Simulation summary

| Compound | Space group | Method | Mixing enthalpy with respect to Cmcm PtSeO₄ and Cmcm PtSO₄ [meV per atom] |
|---|---|---|---|
| Pt₂SeSO₈ | #38 | r2SCAN+D3(BJ) | 2.638 |